Computed values

Within transition-state theory on HSE06-D3(BJ)//r2SCAN+rVV10, the reaction SiH3Cl(g) → SiH2Cl* + H* (dissociative adsorption) at the two atoms of one dimer (bare Ge and bare Ge) on otherwise H-covered Si(001)-2×1 (2.36 nm² cell) (remark: r2SCAN+rVV10 missed its lab check on barriers) is found to have a log₁₀ of the first-order rate constant for reaction from the adsorbed state, in s⁻¹, at 800 °C of 10.5 and a log₁₀ of the first-order rate constant for reaction from the adsorbed state, in s⁻¹, at 1000 °C of 10.8.
Within transition-state theory on HSE06-D3(BJ)//r2SCAN+rVV10, the reaction SiH3CH3(g) → SiH3* + CH3* (dissociative adsorption) at two neighbouring atoms of a step's edge (bare Si and bare Si) on otherwise H-covered Si(001)-2×1 with unrebonded SB steps (4.73 nm² cell) (remark: r2SCAN+rVV10 missed its lab check on barriers; a spin crossing wasn't calculated) is found to have a log₁₀ of the first-order rate constant for reaction from the adsorbed state, in s⁻¹, at 800 °C of 6.3 and a log₁₀ of the first-order rate constant for reaction from the adsorbed state, in s⁻¹, at 1000 °C of 7.1.
The reaction O-Mo(NMe2)3* → O-Mo(NMe2)(NMeCH2)* + HNMe2 (hydrogen transfer between ligands; following O-H* + Mo(NMe2)4 → O-Mo(NMe2)3* + HNMe2; the grafted Mo is bonded to one O of the surface) on α-cristobalite SiO₂(101) with single silanols (one OH per surface Si) at 4.9 per nm² (surface supercell of 1.63 nm²) was studied in transition-state theory on r2SCAN+rVV10 (remark: not checked against measurements; a spin crossing wasn't calculated), where its common logarithm of the reaction rate constant over the barrier (s⁻¹) at T = 100 °C equals -6.4, its common logarithm of the reaction rate constant over the barrier (s⁻¹) at T = 200 °C equals -2.5, its common logarithm of the reaction rate constant over the barrier (s⁻¹) at T = 300 °C equals 0.1 and its common logarithm of the reaction rate constant over the barrier (s⁻¹) at T = 400 °C equals 1.9.
Within transition-state theory on rev-vdW-DF2//r2SCAN+rVV10, the etch step *RuF3 + *F → RuF4(g) (the Ru is an adatom, and takes F from the terrace) on Ru(0001) with 4.0 F/nm² on the terrace (cell area 1.01 nm²) (remark: not checked against measurements; a higher saddle may lie on the way; a structure isn't fully relaxed; its electronic state is in doubt; the products lie above the transition state) is found to have a log10(k [s⁻¹]) of the activated step at 25 °C of 1.8, a log10(k [s⁻¹]) of the activated step at 250 °C of 6.4 and a log10(k [s⁻¹]) of the activated step at 600 °C of 8.8.
The reaction CH3* + H* → CH4(g) (recombinative desorption) at two neighbouring top atoms (Ga-CH3 and Ga-H) on H/GaN(0001), with the reaction site excluded from the H coverage (θ(H) = 3/4, in-plane cell area 1.05 nm²) was studied in transition-state theory on RPBE//r2SCAN+rVV10 (remark: r2SCAN+rVV10 missed its lab check on barriers), where its common logarithm of the reaction rate constant over the barrier (s⁻¹) at T = 700 °C equals 1.0, its common logarithm of the reaction rate constant over the barrier (s⁻¹) at T = 900 °C equals 3.1 and its common logarithm of the reaction rate constant over the barrier (s⁻¹) at T = 1100 °C equals 4.5.
Within transition-state theory on RPBE//r2SCAN+rVV10, the reaction SiH3* + H* → SiH2* + H2(g) (elimination from an adsorbed fragment; the group's H leaves with the other site's H, and its Si atom bonds to that site) at an atom of a step's edge and a top atom bonded to it (Si-SiH3 and C-H) on H-covered 4H-SiC(0001̄) with bilayer steps, apart from the reacting sites (surface supercell of 2.62 nm²) (remark: not checked against measurements) is found to have a common logarithm of the reaction rate constant over the barrier (s⁻¹) at T = 1100 °C of 0.0, a common logarithm of the reaction rate constant over the barrier (s⁻¹) at T = 1350 °C of 2.0 and a common logarithm of the reaction rate constant over the barrier (s⁻¹) at T = 1600 °C of 3.5.
The reaction SiH2Cl* → SiH* + HCl(g) (elimination from an adsorbed fragment; the group's Cl leaves with one of its own H atoms) at two bonded surface atoms (Ge-SiH2Cl and Ge-H) on otherwise hydrogen-terminated Ge(110) surface (surface supercell of 1.36 nm²) was studied in transition-state theory on rev-vdW-DF2//r2SCAN+rVV10 (remark: not checked against measurements; the products lie above the transition state), where its common logarithm of the reaction rate constant over the barrier (s⁻¹) at T = 300 °C equals -6.1, its common logarithm of the reaction rate constant over the barrier (s⁻¹) at T = 400 °C equals -3.2 and its common logarithm of the reaction rate constant over the barrier (s⁻¹) at T = 500 °C equals -1.0.